- (0 0 1)-oriented Ta3Al2C surface (#213), 7.0 Å thick: r2SCAN meta-GGA γ_surf 2.99 J m⁻²
- Pt4NiCo5 (#65): EAM (force field) GH 60.56 GPa, polycrystalline Young's modulus (Hill) 166.0 GPa, frequency of the highest optical mode at Γ in the computed cell 264.2 1/cm, νH 0.371, longitudinal wave velocity of the polycrystalline aggregate 4.411 km s⁻¹, speed of sound (shear waves, polycrystal) 1.999 km s⁻¹
- (1 1 0)-oriented Y5IrZn4 surface (#123), 7.4 Å thick: r2SCAN meta-GGA γ_surf 1.19 J m⁻²
- BaScAuS3 (Cmcm), (110) surface, 7.6 Å film: HSE06 hybrid DFT ionization energy 5.58 eV
- (1 0 0)-oriented La2AlSi surface (#11), 17.5 Å thick: r²SCAN+D4 E_vac − EF 3.54 eV
- Ta2W5 (#12): HSE06 hybrid DFT density of states N(E) averaged over approximately EF ± 0.4 eV 0.356 states/eV per atom
- Ag2ZnSiTe4 (#121), neutral V_Te center, 32-atom supercell, referenced to the pure elements: HSE06 hybrid DFT (remark: doubtful: it includes the strain energy of another functional's geometry) energy of formation 2.21 eV
- Bi2Te3-type indium(III) telluride (#166), Mg_In center, 1/14 substitution: rVV10 substitutional energy -0.65 eV
- ZrTa5Mo6 (Immm), (001) surface, 6.8 Å film: BLYP density of states N(E) averaged over approximately EF ± 0.2 eV 1.132 states/eV per atom
- LiBa5Nb4O15 (#166), neutral V_O center (site 3 of 3), cell size N_atoms = 25: HISS density of states N(E) averaged over approximately EF ± 0.4 eV 0.128 states/eV per atom
- Sc2NiAs (#38): DFT-LDA density of states N(E) averaged over approximately EF ± 0.2 eV 0.704 states/eV per atom, Fermi velocity averaged over the Fermi surface 2.510 10⁵ m/s
- LuHCl, O_H center in a sheet, 1/8 substitution: DFT (PBEsol) (remark: doubtful) E_vac − EF 3.67 eV
- LaAu4ZnAl2 (R-3m), Cu substituting for Zn, 1 in 4: HSE06 hybrid DFT substitutional energy 0.12 eV
- BaCaCu2Si2 (#164), neutral V_Ca center, 24-atom supercell, referenced to the pure elements: r2SCAN meta-GGA (remark: doubtful: it includes the strain energy of another functional's geometry) energy of formation 4.05 eV
- Ge2SbS3 (#2), neutral V_S center (next to 1 Ge and 2 Sb), cell size N_atoms = 36: HSE06 hybrid DFT density of states N(E) averaged over approximately EF ± 0.4 eV 0.158 states/eV per atom
- Y2In3 (#43), Cd_In center (11-fold site), 1/18 substitution: r2SCAN meta-GGA density of states N(E) averaged over approximately EF ± 0.4 eV 0.654 states/eV per atom
- (1 1 0)-oriented Ba2SrCa surface (#99), 6.8 Å thick: HSE06 hybrid DFT (remark: doubtful) density of states N(E) averaged over approximately EF ± 0.2 eV 1.224 states/eV per atom
- (1 0 0)-oriented ScMo5 surface (#12), 19.1 Å thick: OFR2 E_vac − EF 3.93 eV
- Mo5CuAl2 (P-4m2): DFT (PBEsol) density of states N(E) averaged over approximately EF ± 0.4 eV 0.627 states/eV per atom
- (11-20)-oriented Mg2CdHgSe4 surface (#156), 6.4 Å thick: HSEsol ionization energy 6.37 eV
- Mg14InBi (P4/mmm), neutral Mg interstitial, 32-atom cell, from the pure elements: r²SCAN+D3(BJ) (remark: doubtful: it includes the strain energy of another functional's geometry) energy of formation 1.84 eV
- (1 1 0)-oriented ZrRuSb surface (#216), 19.9 Å thick: HISS (remark: doubtful: it includes the strain energy of another functional's geometry) γ_surf 1.44 J m⁻²
- IrRh2In4 (#166): SCAN+rVV10 (remark: doubtful: it includes the strain energy of another functional's geometry) E_f -0.33 eV per atom
- (0 1 0)-oriented CdHgSe2 surface (#8), 4.3 Å thick: r2SCAN meta-GGA ionization energy 5.75 eV
- monoclinic Ba2BiTaO6, Sr_Ba center, 1/8 substitution: DFT (PBEsol) substitutional energy 0.12 eV
- Zr3TiMoC5 (#8): DFT (PBEsol) a-axis length 5.539 Å, cell parameter along the b axis 3.198 Å, lattice parameter c 13.20 Å
- HgS (mercury sulfide) (#31), (1 0 0) slab, 15.3 Å thick: DFT (PBEsol) γ_surf 0.01 J m⁻²
- HgZnSTe (P3m1), neutral Zn vacancy (site 1 of 3), 36-atom cell, from the pure elements: DFT-LDA (remark: doubtful: it includes the strain energy of another functional's geometry) energy of formation 2.32 eV
- Zr9Mo3PdRh5 (#162), middle pair: HSE06 hybrid DFT density of states N(E) averaged over approximately EF ± 0.4 eV 0.426 states/eV per atom
- (10-10)-oriented Ti5Co7 surface (#164), 12.4 Å thick: DFT (PBEsol) γ_surf 2.78 J m⁻²
- HfPdCu (#107): BEEF-vdW (remark: doubtful: it includes the strain energy of another functional's geometry) E_f -0.50 eV per atom
- Fe3Pt2 (#139): PBEsol+DMFT largest persistent d-electron local moment in the paramagnet 2.725 μB, largest unscreened (instantaneous) d-shell local moment 2.904 μB